DFT results

PBEsol predicts that WN2 in P-6m2 has a formation energy of -0.52 eV/atom. MACE-MPA-0 (machine-learned potential) predicts that BaSr2Mg in P4mm has a VRH shear modulus G of 9.49 GPa, a polycrystalline Young's modulus (Hill) of 23.39 GPa, a C11 of 25.96 GPa, a C12 of 8.06 GPa, a C13 of 10.90 GPa and a C33 of 19.73 GPa. PET-OMat-S (machine-learned potential) predicts that MoWIrPt5 in Cm (2:2 superlattice) has a VRH shear modulus G of 98.00 GPa, a polycrystalline Young's modulus (Hill) of 262.5 GPa, a ν_VRH of 0.339, a v_L (polycrystal) of 4.545 km s⁻¹, a v_t (polycrystal) of 2.242 km s⁻¹ and an elastic Debye temperature θ_D of 301.1 K. r²SCAN predicts that Sc3BiS2 in Immm has a calculated electronic band gap of 0.00 eV. r²SCAN predicts that Sc2HfZrN4 in P4/mmm (2:2 superlattice) has a mass density of 7.455 g/cc, a ⟨d_NN⟩ of 2.247 Å, a unit-cell parameter a of 3.201 Å, a unit-cell edge length c of 18.07 Å, an average distance between Hf and its 6 nearest neighbours of 2.253 Å and an average distance between Zr and its 6 nearest neighbours of 2.270 Å. HSE06 gives NiAs-type IrSn a mean density of states in a window of roughly ±0.4 eV centred on E_F of 0.307 states/eV per atom. AM05 gives LiHg2InSe2S2 in P-4 (2:2 superlattice) (remark: doubtful: it includes the strain energy of another functional's geometry) a formation energy of -0.60 eV/atom. PBEsol predicts that Pd2AgHg in P4/mmm has a formation energy of -0.16 eV/atom. SG4 gives MgAs2 in I4_122 a compression modulus of 42 GPa. RPA@r2SCAN gives rock salt TiN a formation energy of -1.76 eV/atom. Experimentally, TiN (Fm-3m) has a formation enthalpy of -336 kJ/mol (NaCl type, 298 K). r²SCAN predicts that PdAl2 in Fm-3m has a cell volume per atom of 17.1 Å³ per atom. AM05 gives Ti6AgAu in Pm-3 (1:1 superlattice) (remark: doubtful: it includes the strain energy of another functional's geometry) a formation energy of -0.22 eV/atom. r²SCAN gives MoWCr4 in F-43m (1:1 superlattice) a cell volume per atom of 12.8 Å³ per atom. GAM predicts that TaNbAu8Ag2 in P4/mmm (1:1 superlattice) has a formation energy of 0.04 eV/atom. PET-OMat-S (machine-learned potential) predicts that Cd2ZnHgS4 in Pc (2:2 superlattice) has a formation energy of -0.55 eV/atom. r2SCAN+D3(BJ) gives Ge2BiAsSe2 in Cm (1:1 superlattice) a mass density of 6.044 g/cc, a ⟨d_NN⟩ of 2.468 Å, a unit-cell parameter a of 11.49 Å, a b of 4.039 Å, a unit-cell edge length c of 6.954 Å and a β (conventional cell) of 91.55 degrees. PET-OMAD-S (machine-learned potential) predicts that SrPt3B in P4mm has a cell volume per atom of 16.2 Å³ per atom. SCAN+rVV10 gives Ba2PtAu in R3m a mean density of states in a window of roughly ±0.4 eV centred on E_F of 0.659 states/eV per atom. r²SCAN gives KNbO3 in Amm2 (remark: doubtful) a direction-averaged hole mass m_h (harmonic mean) of 1.615 mₑ. PET-OMat-S (machine-learned potential) predicts that FePd5 in Cmmm has a VRH shear modulus G of 58.84 GPa, a polycrystalline Young's modulus (Hill) of 154.9 GPa, a largest normal-mode wavenumber at the simulation cell's Brillouin-zone center of 208.1 cm-1, a ν_VRH of 0.317, a v_L (polycrystal) of 4.478 km s⁻¹ and a v_t (polycrystal) of 2.319 km s⁻¹. vdW-DF-cx predicts that TiCo2Si in Fm-3m has a calculated electronic band gap of 0.00 eV. MS2 predicts that LaScAl2O6 in P4/mmm (1:1 superlattice) (remark: doubtful: it includes the strain energy of another functional's geometry) has a formation energy of -3.16 eV/atom. PET-OMat-S (machine-learned potential) predicts that Zr6Si2BC in C2/m (1 + 1 superlattice) has an elastic Debye temperature θ_D of 453.2 K. rVV10 predicts that CoAgPtNiAl4 in Pmm2 (2:2 superlattice) has a calculated electronic band gap of 0.00 eV. PBEsol gives MnCoFe6Pd2Ni2 in Pm (1:1 superlattice) (remark: doubtful) a formation energy of 0.04 eV/atom. LDA predicts that Be8CoIrAl2 in P-4m2 (1 + 1 superlattice) (remark: doubtful: it includes the strain energy of another functional's geometry) has a formation energy of -0.47 eV/atom. r²SCAN predicts that SnGeS4 in I-4 (1 + 1 superlattice) has a formation energy of -0.42 eV/atom. r²SCAN predicts that ZrCuGeP in P4/nmm has a calculated electronic band gap of 0.00 eV. PBEsol+U predicts that Ba2FeRuO6 in Fm-3m has a calculated electronic band gap of 0.00 eV. r²SCAN predicts that PtRhCo8 in P4/m (1:1 superlattice) has a magnetic moment per atom of 1.61 μB per atom. PET-OMAD-S (machine-learned potential) predicts that TiTaRe4 in F-43m has a formation energy of -0.14 eV/atom. MS2 predicts that BaCaHg2Ge2 in P-3m1 (1:1 superlattice) (remark: doubtful: it includes the strain energy of another functional's geometry) has a formation energy of -0.57 eV/atom.